Simulation summary

| compound | space group | case | theory | remark | result |
|---|---|---|---|---|---|
| HfSnS2Te2 | P-3m1 | neutral point defect H_i, 24-atom host supercell | HSE06+D3(BJ) | - | DOS near EF (about ±0.4 eV) 0.174 states/eV per atom |
| Ag2SiS3 | P21/c | Se substituting for S (site 3 of 3), 1 in 12 | DD-RSH-CAM | - | computed largest eigenvalue gap in the neighborhood of the Fermi level 3.033 eV; computed energy gap between occupied and unoccupied states 3.033 eV |
| La2Ni3Ge(11-20) surface | P-6m2 | slab thickness = 8.2 Å | r²SCAN+rVV10 | - | E_surf 1.58 J/m2 |
| tetragonal WO3 | P4/ncc | point defect Ru_W, 1/8 substitution | AK13 | doubtful: the moment doesn't fit the electron count, so bands are partly filled on this k-mesh | total magnetization of the cell 1.778 μ_B; largest atomic spin magnetic moment 1.031 μ_B |
| rhombohedral BaBiO3 | - | point defect Zr_Ba, 1/8 substitution | r2SCAN | - | substitutional energy -1.37 eV |
| U4CoPt3Sn2 | Amm2 | - | rVV10 | doubtful | formation enthalpy -0.56 eV/atom |
| Zr2Ti2CrN5(110) surface | I4/mmm | slab thickness = 4.4 Å | PBEsol | doubtful: the cell isn't fully relaxed | DOS near EF (about ±0.2 eV) 0.478 states/eV per atom; spin polarization near the Fermi level 1.26 %; largest atomic spin magnetic moment 1.951 μ_B |
| Ru2NiGeSi2(110) surface | P4/mmm | slab thickness = 6.3 Å | BEEF-vdW | - | computed energy gap 0.00 eV |
| Ni8Al | I4/mmm | (001) surface, 3.5 Å film | HSE06 | doubtful: it includes the strain energy of another functional's geometry | E_surf 1.72 J/m2 |
| SrCa2Zn3 | P4/mmm | - | MACE-MPA-0 (machine-learned potential) | without LO-TO splitting | maximum zone-center phonon frequency (no LO-TO splitting) 152 cm-1 |
| MoNi9Al2 | P4/mmm | - | AM05 | doubtful: it includes the strain energy of another functional's geometry | formation enthalpy -0.36 eV/atom |
| Al2TeSSe | Cc | - | PBEsol | - | V/N 27.9 A^3/atom |
| MgIrP(010) surface | P21/c | slab thickness = 7.7 Å | r2SCAN | - | DOS near EF (about ±0.2 eV) 0.368 states/eV per atom |
| YbCeSe3(110) surface | Cmcm | slab thickness = 15.2 Å | PBEsol | - | E_surf 0.85 J/m2 |
| NaGdCoWO6 | P21 | - | HISS | - | largest atomic spin magnetic moment 6.931 μ_B |
| RuPdGa2(110) surface | P4/mmm | slab thickness = 10.8 Å | r²SCAN+SOC | doubtful | DOS near EF (about ±0.2 eV) 0.414 states/eV per atom |
| MgZnBi | - | point defect Sb_Bi in a sheet, 1/8 substitution | vdW-DF2 | - | computed energy gap between occupied and unoccupied states 0.000 eV |
| Ba3RaF8 | Pm-3m | - | PET-MAD-S 1.6 (machine-learned potential) | - | incompressibility 59 GPa |
| Y4GeBi2Te | P2/m | - | r2SCAN | - | lattice constant a 7.577 Å; unit cell dimension b 4.362 Å; unit-cell parameter c 7.579 Å |
| TiTa2Ru6Al3 | P-3m1 | - | HSE06 | - | DOS near EF (about ±0.4 eV) 0.368 states/eV per atom |
| Y4RuCu3 | - | (110) surface slab, slab thickness of about 7 Å | EV93 | - | DOS near EF (about ±0.2 eV) 0.810 states/eV per atom |
| IrAsTe | P213 | (001) surface, 12.3 Å film | r2SCAN | - | E_vac − E_CBM 4.55 eV |
| Sc6ZnBi2(10-10) surface | P-62m | slab thickness = 13.5 Å | r2SCAN | - | DOS near EF (about ±0.2 eV) 1.348 states/eV per atom |
| Ba2MgAgAl4 | C2/m | - | HSE06 | - | polycrystalline longitudinal sound velocity 4.295 km s⁻¹; aggregate shear-wave velocity VS 2.481 km s⁻¹; Debye temperature from elastic constants 268.1 K |